According to r2SCAN molecular dynamics, the recoil ejection of Al from the surface of Al(111) without adsorbates (kick 50° from the outward normal at a random open azimuth to the Al atom, which has 9 Al-Al bonds to the surface and is outermost, 0.83 nm² cell at 0 K, one trajectory after a recoil of 6.658 eV) has an elevation of Al relative to its starting height at an elapsed time of 81.51 fs of 3.52 Å, an elevation of Al relative to its starting height at an elapsed time of 98.33 fs of 4.01 Å, an elevation of Al relative to its starting height at an elapsed time of 119.93 fs of 4.53 Å and an elevation of Al relative to its starting height at an elapsed time of 143.37 fs of 5.00 Å.